DFT results

When an O atom (bonded to 2 In and 2 Zn at 1.99 to 2.19 Å) in low-density amorphous structure of InGaZnO<sub>4</sub> at 5.24 grams per cubic centimetre (sample 6, generated by quenching, no defect introduced) is calculated with LAK on r2SCAN geometries (remark: such values missed their lab check; a learned potential made the glass), the ¹⁷O quadrupole coupling constant (C_Q) is -1.37 MHz.